Simulation summary

With r2SCAN ΔSCF on r2SCAN+rVV10 geometries, we obtain for a C atom (bonded to H, O and 2 C) of intact adsorbed AlMe2(OiPr) on (0001) face of low quartz (α-SiO2), terminated by geminal silanols at 9.7 per nm² (coverage = 0.70/nm2) (remark: not checked against measurements) a C 1s CLS (zero at C attached to H, O and 2 C in gas-phase Me2AlOiPr) of -0.33 eV, an initial-state part of the C 1s shift (relative to C bonded to H, O and 2 C in gaseous AlMe2(OiPr)) of 0.32 eV and a final-state (screening) part of the C 1s shift (relative to C bonded to H, O and 2 C in gaseous AlMe2(OiPr)) of -0.65 eV.
With r2SCAN ΔSCF on r2SCAN+rVV10 geometries, we obtain for a C atom (in CH3Al; bonded to 3 H and Al) of reacted AlHMe2 (split into CH4Al (on Si) and CH3 (on Si)) on bare Si(100) in the p(2×2) buckled-dimer reconstruction (coverage = 0.85/nm2) (remark: not checked against measurements; other products may be lower) a core-level C 1s binding-energy shift (relative to C bonded to 3 H and Al in gaseous AlHMe2) of -0.90 eV, an initial-state part of the C 1s shift (relative to C bonded to 3 H and Al in gaseous AlHMe2) of 0.97 eV and a final-state (screening) part of the C 1s shift (relative to C bonded to 3 H and Al in gaseous AlHMe2) of -1.87 eV.
With r2SCAN ΔSCF on r2SCAN+rVV10 geometries, we obtain for a C atom (bonded to H, N and C, and to Ru of the surface; one of 2 alike) of intact adsorbed pyridine on bare Ru(0001) (coverage 0.99 per nm²) (remark: not checked against measurements) a core-level C 1s binding-energy shift (relative to C bonded to H, N and C in gaseous pyridine, after adding the adsorbate-free surface's work function) of -1.19 eV, an initial-state part of the C 1s shift (relative to C bonded to H, N and C in gaseous pyridine, after adding the adsorbate-free surface's work function) of 2.01 eV and a final-state (screening) part of the C 1s shift (relative to C bonded to H, N and C in gaseous pyridine, after adding the adsorbate-free surface's work function) of -3.20 eV.
With r2SCAN ΔSCF on r2SCAN+rVV10 geometries, we obtain for a C atom (bonded to H, O and C) of intact adsorbed benzaldehyde on uncovered (111) face of copper (coverage = 1.14/nm2) (remark: not checked against measurements) a core-level C 1s binding-energy shift (relative to C bonded to H, O and C in gaseous benzaldehyde, after adding the adsorbate-free surface's work function) of -2.99 eV, an initial-state part of the C 1s shift (relative to C bonded to H, O and C in gaseous benzaldehyde, after adding the adsorbate-free surface's work function) of 0.98 eV and a final-state (screening) part of the C 1s shift (relative to C bonded to H, O and C in gaseous benzaldehyde, after adding the adsorbate-free surface's work function) of -3.97 eV.
Calculations on a C atom (bonded to 3 H and C) of intact adsorbed acetic acid on uncovered (110) face of tungsten (coverage = 0.88/nm2) with RPBE ΔSCF on r2SCAN+rVV10 geometries (remark: not checked against measurements; at best metastable, as a reacted form is lower) yield a work-function-corrected C 1s BE shift (adsorbate-free surface Φ added) relative to C bonded to 3 H and C in gas-phase AcOH of -1.93 eV.
With RPBE ΔSCF on r2SCAN+rVV10 geometries, we obtain for a C atom (bonded to 2 H and 2 C; one of 2 alike) of intact adsorbed BuSH on Ir(111)-(2×2) with 0.25 ML of O in fcc sites (coverage = 0.98/nm2) (remark: not checked against measurements; the hole is probably overscreened in this small cell) a core-level C 1s binding-energy shift (relative to C bonded to 2 H and 2 C in gaseous BuSH, 1.52 and 1.53 Å from its heavy neighbours, after adding the adsorbate-free surface's work function) of -0.68 eV.
With HSE06 ΔSCF on r2SCAN+rVV10 geometries, we obtain for a C atom (bonded to 3 H and C) of intact adsorbed EtSH on F-terminated amorphous Al2O3 (7.2 F nm⁻²) (coverage = 0.90/nm2) (remark: not checked against measurements; one small patch, and a learned potential made the glass; the surface is metastable, as it has a lower form; a bond of the surface opens) a shift in carbon 1s binding energy from that of C bonded to 3 H and C in ethyl mercaptan vapor of 0.38 eV.
With r2SCAN ΔSCF on HSE06 geometries, we obtain for an added C atom (bonded to 4 C at 1.66 to 1.67 Å; 6.4 Å into the 4H-SiC from the interface at the C face (000-1) of 4H-SiC) at C on Si's site (charge 0; 6.4 Å into the 4H-SiC from the interface at the C face (000-1) of 4H-SiC) in a stack of SiO2 on the basal planes of 4H-SiC (remark: atoms' shifts narrowly missed their lab check; one small model of the interface) a C 1s BE shift (reference: mean peak position inside defect-free 4H-SiC) of 3.39 eV.
With HSE06 ΔSCF on r2SCAN+rVV10 geometries, we obtain for a C atom (in C3H8AlO2; bonded to H, O and 2 C) of the adsorbed product of the step O-AlMe(OiPr)* + H2O → O-Al(OH)(OiPr)* + CH4 (earlier: AlMe2(OiPr) monomer binds at O-H and loses Me as CH4) on amorphous InGaZnO4 surface with OH at an areal density of 6.9 nm⁻² (coverage = 0.86/nm2) (remark: not checked against measurements; one small patch, and a learned potential made the glass; the surface is metastable, as it has a lower form; the product may have lower forms) a C 1s CLS (zero at C attached to H, O and 2 C in gas-phase Me2AlOiPr) of -0.36 eV.
With r2SCAN ΔSCF on r2SCAN+rVV10 geometries, we obtain for a C atom (bonded to 3 H and Si; one of 3 alike) of intact adsorbed SiMe3(OMe) on Mo(110), with half a layer of O in threefold hollows (2×1) (coverage 0.89 per nm²) (remark: not checked against measurements; at best metastable, as a reacted form is lower) a core-level C 1s binding-energy shift (relative to C bonded to 3 H and Si in gaseous SiMe3(OMe), after adding the adsorbate-free surface's work function) of -0.54 eV, an initial-state part of the C 1s shift (relative to C bonded to 3 H and Si in gaseous SiMe3(OMe), after adding the adsorbate-free surface's work function) of 1.32 eV and a final-state (screening) part of the C 1s shift (relative to C bonded to 3 H and Si in gaseous SiMe3(OMe), after adding the adsorbate-free surface's work function) of -1.86 eV.
With r2SCAN ΔSCF on r2SCAN+rVV10 geometries, we obtain for a C atom (in C5MoO5; bonded to O and Mo; one of 5 alike) of reacted Mo(CO)6 (split into C5MoO5 (on Ni and Si) and CO (on Ni)) on bare (010) surface of NiSi (space group Pnma, b < a and b < c) (coverage = 0.89/nm2) (remark: not checked against measurements; the thin slab distorts; the surface is metastable, as it has a lower form; other products may be lower) a chemical shift ΔEb of the C 1s photoelectron line after adding the work function of the surface without adsorbates, taking C attached to O and Mo in gas-phase Mo hexacarbonyl as zero of -2.50 eV, an initial-state part of the C 1s shift (relative to C bonded to O and Mo in gaseous hexacarbonylmolybdenum, after adding the adsorbate-free surface's work function) of 0.01 eV and a final-state (screening) part of the C 1s shift (relative to C bonded to O and Mo in gaseous hexacarbonylmolybdenum, after adding the adsorbate-free surface's work function) of -2.51 eV.
Calculations on a V_O-C_O pair in monoclinic HfO2 in P21/c (charge -2, on the O site with 4 Hf at 2.14 to 2.25 Å, atom: C with 4 Hf at 2.08 to 2.15 Å and 1 O at 2.63 Å, part of the defect) with HSE06 ΔSCF on r2SCAN geometries (remark: such values missed their lab check) yield a C 1s XPS chemical shift vs. interstitial C (q = +4) of -12.47 eV.
Calculations on a C atom (bonded to 3 H, and to Si of the surface) of intact adsorbed CH3 on bare CoSi2(111), ending in a Si-Co-Si trilayer (coverage 0.91 per nm²) with PBEsol ΔSCF on r2SCAN+rVV10 geometries (remark: not checked against measurements) yield a ΔEB(C 1s) relative to C bound to 4 H in CH4(g), with the adsorbate-free work function φ added to the Fermi-referenced EB of -2.35 eV.
With PBEsol ΔSCF on r2SCAN+rVV10 geometries, we obtain for a C atom (bonded to 2 H, N and C; one of 2 alike) of intact adsorbed trimethyl(pyrrolidino)silane on TiN(100) (clean surface) (coverage = 0.86/nm2) (remark: not checked against measurements; the hole is probably overscreened in this small cell) a core-level C 1s binding-energy shift (relative to C bonded to 2 H, N and C in gaseous SiMe3(NC4H8), after adding the adsorbate-free surface's work function) of -1.18 eV.
With r2SCAN ΔSCF, we obtain for Ir_C in cubic diamond (C) (charge -1, atom: C with 3 C at 1.50 Å and 1 Ir at 1.84 Å, 1.8 Å from the defect) (remark: such values missed their lab check) a C 1s core-level shift (CLS) referenced to the ideal bulk crystal of -3.39 eV, an initial-state term of ΔEB(C 1s) (defective minus perfect crystal) of -3.07 eV and a screening contribution to the C 1s binding-energy shift with respect to the pristine crystal of -0.32 eV.
Calculations on a C atom (bonded to 3 H and C) of intact adsorbed EtCOOH on NiAl(110) (clean surface) (coverage = 1.08/nm2) with r2SCAN ΔSCF on r2SCAN+rVV10 geometries (remark: not checked against measurements; the hole is probably overscreened in this small cell; a charge-transfer final state, so the main line may lie higher) yield a ΔEB(C 1s) relative to C bonded to 3 H and C in C2H5COOH(g), after adding the adsorbate-free surface's work function Φ of 0.06 eV and a final-state (screening) part of the C 1s shift (relative to C bonded to 3 H and C in gaseous EtCOOH, after adding the adsorbate-free surface's work function) of -1.15 eV.
Calculations on Si_C in 4H-SiC (4H polytype, charge 0, on the C site with 4 Si at 1.89 Å, atom: C with 4 Si at 1.89 to 1.90 Å, 5.0 Å from the defect) with HSE06 ΔSCF on r2SCAN geometries (remark: such values missed their lab check) yield a C 1s XPS chemical shift vs. the equivalent site in the defect-free crystal of 0.07 eV and a C 1s core-level binding energy shift relative to the average over C sites in the perfect crystal of 0.10 eV.
With r2SCAN ΔSCF on r2SCAN+rVV10 geometries, we obtain for a C atom (in C2CoNO3; bonded to O and Co, and to Rh of the surface; one of 2 alike) of reacted Co(CO)3(NO) (split into C2CoNO3 (on Rh) and CO (on Rh)) on uncovered (111) face of rhodium (coverage = 1.01/nm2) (remark: not checked against measurements; other products may be lower) a binding-energy shift ΔEb of the C 1s photoemission peak after adding the work function of the surface without adsorbates, taking C attached to O and Co in gas-phase Co(CO)3(NO) as zero of -3.17 eV, an initial-state part of the C 1s shift (relative to C bonded to O and Co in gaseous Co(CO)3(NO), after adding the adsorbate-free surface's work function) of -0.11 eV and a final-state (screening) part of the C 1s shift (relative to C bonded to O and Co in gaseous Co(CO)3(NO), after adding the adsorbate-free surface's work function) of -3.06 eV.
With HSE06 ΔSCF on r2SCAN+rVV10 geometries, we obtain for a C atom (in C5H7O2; bonded to H and 2 C) of reacted acetylacetone (enol) (split into C5H7O2 (on Ga) and H (on N)) on GaN(10-10) (clean surface) (coverage = 1.01/nm2) (remark: not checked against measurements; other products may be lower) a BE(C 1s) − BE(C 1s of C bonded to H and 2 C in Hacac gas) of -0.94 eV.
Calculations on a C atom (in C5H7O2, which has no bond to the surface; bonded to H and 2 C) of reacted acetylacetone (enol) (split into C5H7O2 (with no bond to the surface) and H (on N)) on β-Si3N4(0001) (6.0 NH2/nm², 6.0 NH/nm²) (coverage = 0.67/nm2) with r2SCAN ΔSCF on r2SCAN+rVV10 geometries (remark: not checked against measurements; other products may be lower) yield a BE(C 1s) − BE(C 1s of C bonded to H and 2 C in Hacac gas) of -2.49 eV, an initial-state part of the C 1s shift (relative to C bonded to H and 2 C in gaseous Hacac) of -1.42 eV and a final-state (screening) part of the C 1s shift (relative to C bonded to H and 2 C in gaseous Hacac) of -1.07 eV.
With PBEsol ΔSCF on r2SCAN+rVV10 geometries, we obtain for a C atom (bonded to 3 H and Si; one of 2 alike) of intact adsorbed SiMe2(NMe2)2 on RuAl(110) (clean surface) (coverage = 1.00/nm2) (remark: not checked against measurements; the hole is probably overscreened in this small cell) a ΔBE(C 1s) vs. C bonded to 3 H and Si in Me2Si(NMe2)2(g) after adding Φ of the adsorbate-free surface of -0.34 eV.